{"formula": "Mo(111) surface step from MoO(acac)* to Mo(acac)* + O*", "case": "acac: acetylacetonate", "xc": "rev-vdW-DF2", "Mo-O bond length in the transition state (breaking bond) [angstrom]": 3.58, "ν_imag of the transition state (magnitude, slab frozen) [cm^-1]": 100, "net Bader charge of the adsorbate at the transition state [e]": -1.89, "zero-point energy contribution to the forward activation barrier [eV]": -0.05}
{"formula": "splitting of chemisorbed MoOCl₃ into adsorbed MoCl₃ and an oxygen adatom on Si-terminated Mo₃Si(110)", "xc": "rev-vdW-DF2", "remark": "the barrier may be too low, as DFT didn't follow the whole path", "Mo-O bond length in the transition state (breaking bond) [angstrom]": 2.76, "ν_imag of the transition state (magnitude, slab frozen) [cm^-1]": 154, "net Bader charge of the adsorbate at the transition state [e]": -1.85, "zero-point energy contribution to the forward activation barrier [eV]": -0.02}
{"formula": "MoO(OH)N* → MoON* + OH* on the Mo/N-terminated β-Mo₂N(001) surface", "xc": "rev-vdW-DF2", "Mo-O bond length in the transition state (breaking bond) [angstrom]": 2.49, "ν_imag of the transition state (magnitude, slab frozen) [cm^-1]": 182, "net Bader charge of the adsorbate at the transition state [e]": -1.49, "zero-point energy contribution to the forward activation barrier [eV]": -0.01}